Compound  Symmetry  Case  Method  Volume [Å³/atom]
ZnSeF  C2  +0.8% biaxial strain in the (001) plane  HSE06  23.1
Ba2Pt2RhAuB4  #21  -  r²SCAN  18.0
Ni3PtAl8  #221  -  GGA-PBEsol  15.4
Mo3Pb  #223  -  PET-OMat-S (machine-learned potential)  17.3